Crystal & Case & Method & Remark & Result \\
\hline
one F atom on free-standing monolayer h-BN with a 21.8° tilt boundary of pentagons and heptagons, with N-N bonds & the relaxed defect's two sides differ, and one is called the upper, where it lands from below & r2SCAN+rVV10 & - & vertical height above the monolayer's mid-plane -1.96 angstrom; Bader effective charge of F -0.85 e; local magnetic moment of F (PAW sphere) 0.02 Bohr magnetons; minimum interatomic distance d_min between guest fluorine and the sheet's boron 1.41 angstrom; maximum displacement magnitude u_max among sheet atoms 0.59 angstrom; total magnetic moment 1 Bohr magnetons \\
one Nb atom on free-standing monolayer h-BN with a Stone-Wales defect & at the transition state for passing through & r2SCAN+rVV10 & the atom heals the defect & h above the central plane of the sheet 1.93 angstrom; QB(Nb) 0.49 e; Hirshfeld atomic spin moment, Nb 2.67 Bohr magnetons; net spin moment 3 Bohr magnetons; nearest-neighbor Nb–N distance 2.26 angstrom; nearest-neighbor Nb–B distance 2.31 angstrom \\
isolated Cs atom on defective free-standing ML GaS (one V_S, upper face) & landing site when arriving from above & r2SCAN+rVV10 & this method missed its lab check & h above the central plane of the sheet 4.59 angstrom \\
Ar/1H-MoSe2 (one Ar atom, free-standing monolayer, one top-side V_Se) & translocation transition state & r2SCAN+rVV10 & bonds of the sheet break open; new bonds form within the sheet & vertical height above the monolayer's mid-plane -1.18 angstrom; distance to the defect center projected onto the sheet plane 1.35 angstrom; Bader effective charge of Ar -0.07 e; minimum interatomic distance d_min between guest argon and the sheet's molybdenum 2.47 angstrom; average in-plane displacement of the opening's nearest atoms away from the guest 1.56 angstrom; maximum displacement magnitude u_max among sheet atoms 1.59 angstrom \\
isolated In adatom on free-standing 1H-phase monolayer MoS2 with one S vacancy in the top surface, strained biaxially by +6% (tensile) & landing site when arriving from above & r2SCAN+rVV10 & this method missed its lab check & h above the central plane of the sheet 2.13 angstrom \\
one Sr atom on suspended single-layer 1H-MoTe2 with one O substituting for Te on the upper side & adatom binding site reached from the lower side & r2SCAN+rVV10 & this method missed its lab check & h above the central plane of the sheet -4.23 angstrom \\
F/1H-MoS2 (one F atom, free-standing monolayer, one top-side V_S) & final site for approach from above & r2SCAN+rVV10 & - & vertical height above the monolayer's mid-plane 1.32 angstrom; Bader effective charge of F -0.71 e; local magnetic moment of F (PAW sphere) 0.05 Bohr magnetons; minimum interatomic distance d_min between guest fluorine and the sheet's molybdenum 2.15 angstrom; maximum displacement magnitude u_max among sheet atoms 0.15 angstrom; total magnetic moment 1 Bohr magnetons \\
one Re atom on free-standing monolayer 1H-WSe2 with O in place of one Se of the upper face & where it lands from below & r2SCAN+rVV10 & this method missed its lab check & h above the central plane of the sheet -1.49 angstrom \\
one Sr atom on free-standing monolayer 1H-MoSe2 with a vacancy of one Mo and three of its Se neighbours (cut from the upper face) & where it lands from below & r2SCAN+rVV10 & this method missed its lab check & h above the central plane of the sheet -2.31 angstrom \\
one Ta atom on free-standing monolayer 1H-MoS2 with one S vacancy in the upper face, at 2% biaxial tension & where it lands from below & r2SCAN+rVV10 & this method missed its lab check & h above the central plane of the sheet -1.74 angstrom \\